Relaxed structures from a DFT study of Hf(MeCp)2Me(OMe) adsorbed on dried amorphous SiO2, with strained, exposed Si and 1.4 free OH per nm²

They can include metastable forms and reference structures, such as a clean host or a free molecule. Learned potentials proposed many of the starting structures, and made any amorphous part.

A slab (C14H28HfO59Si29), relaxed in r2SCAN+rVV10 with the first 34 atoms held:
131
Lattice="12.0481 0 0 -0.1842 12.0409 0 0 0 34" pbc="T T F"
H 6.495 8.504 5
H 1.397 2.37 5.221
H 5.891 4.253 5.189
H 11.44 11.547 5.236
O 0.269 11.591 5.618
O 0.771 2.226 5.933
O 8.161 3.645 6.092
H 10.633 4.226 6.212
Si 6.606 3.958 6.436
Si 6.571 8.685 6.449
Si 0.771 0.764 6.654
O 7.192 10.182 6.744
H 2.94 4.14 6.884
Si 9.444 3.98 7.027
O 5.941 2.668 7.147
O 7.549 7.546 7.092
O 5.076 8.57 7.086
O 2.237 0.405 7.21
O 6.488 5.182 7.481
O 9.145 0.083 7.704
O 11.695 0.874 7.784
O 9.067 5.368 7.81
O 3.884 10.753 7.875
O 9.703 2.679 7.951
Si 7.654 6.183 7.968
Si 7.948 10.878 8
Si 3.326 0.06 8.346
Si 10.2 1.178 8.301
Si 4.285 9.267 8.312
O 8.806 9.659 8.647
O 2.967 8.441 8.835
O 6.863 11.426 9.101
O 5.329 9.28 9.562
O 2.308 11.819 9.685
Si 2.951 4.287 8.367
O 3.055 5.88 8.542
Si 5.341 2.511 8.634
O 4.493 1.137 8.655
O 4.306 3.68 9.009
O 1.706 3.657 9.232
O 6.612 2.701 9.619
O 7.394 6.425 9.55
Si 2.863 7.045 9.615
O 10.442 1.052 9.888
Si 9.171 9.531 10.24
O 1.417 6.812 10.309
O 10.661 10.089 10.491
O 9.219 3.216 10.617
Si 7.744 2.548 10.744
O 4.101 7.131 10.675
Si 7.118 11.625 10.677
Si 1.357 3.313 10.797
O 9.035 8.013 10.786
O 8.083 0.976 10.852
Si 10.446 2.193 11.038
O 11.822 3.047 11.001
Si 7.75 7.045 11
Si 5.049 8.434 10.956
Si 2.052 0.326 11.149
O 8.065 10.385 11.073
O 2.162 1.959 11.233
O 0.318 11.983 11.422
O 6.458 7.891 11.53
O 5.821 11.855 11.634
O 1.755 4.629 11.707
Si 1.206 6.177 11.79
Si 11.387 10.735 11.797
O 4.307 9.393 12.018
O 8.08 5.927 12.129
O 7.189 3.056 12.15
O 0.378 9.587 12.311
O 2.833 11.67 12.254
O 11.733 6.152 12.36
O 10.165 1.546 12.492
O 1.947 7.301 12.735
O 10.217 11.187 12.809
Si 3.615 10.466 13.015
Si 6.272 0.075 13.252
Si 1.212 8.648 13.329
O 7.681 11.71 13.386
Si 9.415 0.375 13.478
Si 7.465 2.706 13.703
Si 8.284 5.756 13.738
H 0.265 1.419 13.859
O 6.188 1.612 13.879
Si 11.422 6.49 13.943
O 2.467 9.604 13.862
O 4.854 11.189 13.868
O 9.831 6.14 14.134
H 10.495 3.354 14.228
O 7.775 4.249 14.241
O -0.017 8.008 14.245
O 8.685 1.818 14.333
H 6.498 6.968 14.311
O 7.415 6.85 14.565
H 1.658 2.067 14.723
H 9.428 9.975 14.7
C 0.691 1.571 14.851
O 0.294 5.616 14.942
O 9.722 12 15.088
H -0.001 4.729 15.184
H 11.079 10.414 15.183
H 0.884 0.594 15.3
C 10.797 3.252 15.257
C 10.023 10.605 15.357
C 11.834 2.398 15.706
H 6.602 0.492 16.023
H 9.394 4.599 16.348
H 6.899 3.151 16.403
C 10.195 3.88 16.377
H 9.775 10.405 16.391
Hf 9.573 1.539 16.583
C 7.124 0.962 16.84
C 7.289 2.361 17.026
C 11.88 2.523 17.116
H 7.469 10.29 17.229
H 11.544 11.819 17.363
C 10.885 3.429 17.53
H 0.518 2.001 17.762
C 10.803 0.088 17.861
C 7.727 0.286 17.914
C 7.99 2.546 18.239
C 7.469 10.857 18.161
H 10.093 11.219 18.152
H 10.692 3.73 18.548
H 8.262 3.496 18.671
H 6.537 10.62 18.681
H 11.1 0.573 18.797
C 8.291 1.275 18.767
H 8.288 10.503 18.786
H 8.841 1.076 19.674

A slab (C14H28HfO59Si29), relaxed in r2SCAN+rVV10 with the first 34 atoms held:
131
Lattice="12.0481 0 0 -0.1842 12.0409 0 0 0 34" pbc="T T F"
H 6.495 8.504 5
H 1.397 2.37 5.221
H 5.891 4.253 5.189
H 11.44 11.547 5.236
O 0.269 11.591 5.618
O 0.771 2.226 5.933
O 8.161 3.645 6.092
H 10.633 4.226 6.212
Si 6.606 3.958 6.436
Si 6.571 8.685 6.449
Si 0.771 0.764 6.654
O 7.192 10.182 6.744
H 2.94 4.14 6.884
Si 9.444 3.98 7.027
O 5.941 2.668 7.147
O 7.549 7.546 7.092
O 5.076 8.57 7.086
O 2.237 0.405 7.21
O 6.488 5.182 7.481
O 9.145 0.083 7.704
O 11.695 0.874 7.784
O 9.067 5.368 7.81
O 3.884 10.753 7.875
O 9.703 2.679 7.951
Si 7.654 6.183 7.968
Si 7.948 10.878 8
Si 3.326 0.06 8.346
Si 10.2 1.178 8.301
Si 4.285 9.267 8.312
O 8.806 9.659 8.647
O 2.967 8.441 8.835
O 6.863 11.426 9.101
O 5.329 9.28 9.562
O 2.308 11.819 9.685
Si 2.934 4.277 8.349
O 3.015 5.874 8.482
O 4.487 1.144 8.653
Si 5.339 2.519 8.659
O 4.294 3.693 8.999
O 1.687 3.632 9.194
O 7.368 6.433 9.533
Si 2.872 7.024 9.575
O 6.499 2.687 9.792
O 10.426 1.098 9.877
O 1.433 6.805 10.285
Si 9.138 9.539 10.262
O 4.151 7.055 10.589
O 9.067 3.236 10.685
O 9.05 8.004 10.74
O 10.552 10.165 10.726
Si 7.067 11.603 10.684
Si 1.305 3.299 10.753
O 8.059 0.937 10.861
Si 7.631 2.501 10.94
O 11.745 3.141 10.925
Si 5.068 8.369 10.917
Si 10.374 2.282 10.974
Si 7.775 7.031 10.972
O 7.975 10.328 11.067
Si 2.028 0.271 11.16
O 2.043 1.909 11.187
O 6.475 7.857 11.529
O 0.331 11.876 11.535
O 1.761 4.6 11.656
O 5.789 11.834 11.666
Si 1.246 6.155 11.759
H 4.886 4.396 12.028
O 8.176 5.908 12.044
O 4.253 9.284 11.955
Si 11.367 10.707 12.028
O 2.859 11.596 12.223
O 10.156 1.515 12.364
O 7.131 2.771 12.445
O 11.792 6.152 12.361
O 0.267 9.486 12.528
H 4.233 1.846 12.68
O 2.017 7.27 12.693
C 4.698 4.728 13.049
H 4.149 5.67 13.001
Si 3.628 10.366 12.97
O 10.314 11.251 13.192
Si 9.358 0.419 13.293
O 7.735 11.604 13.284
Si 6.114 11.97 13.302
Si 1.266 8.552 13.409
C 3.74 2.347 13.496
H 5.658 4.946 13.518
Si 8.504 5.635 13.621
C 3.907 3.714 13.81
O 4.897 10.973 13.835
O 8.627 4.062 13.923
O 2.502 9.546 13.873
Si 7.684 2.634 14.031
O 9.862 6.441 14.047
Si 11.47 6.42 13.954
O 6.241 1.304 14.168
H 6.868 7.054 14.192
H 2.503 0.742 14.425
O 8.879 1.53 14.417
C 2.84 1.766 14.415
O 0.214 7.791 14.423
O 7.294 6.259 14.522
H 11.775 4.36 14.752
C 3.076 3.981 14.924
O 0.051 5.253 14.892
C 2.423 2.794 15.304
H 2.946 4.945 15.387
O 6.923 3.099 15.481
Hf 4.812 2.319 15.782
H 6.615 10.857 15.898
H 3.975 11.27 15.982
H 1.718 2.698 16.115
H 7.789 0.232 16.283
H 8.781 3.56 16.291
H 7.562 4.861 16.399
H 5.162 5.102 16.377
C 7.733 3.79 16.466
C 4.448 0.012 16.662
C 6.829 11.605 16.661
C 4.862 4.258 17.009
C 5.778 0.3 17.06
H 2.497 0.856 17.321
C 3.573 0.867 17.378
H 7.438 3.426 17.443
H 3.883 4.506 17.428
H 7.238 11.074 17.525
H 5.554 4.22 17.854
C 5.714 1.373 17.973
C 4.355 1.717 18.18
H 6.56 1.831 18.462
H 3.995 2.493 18.834
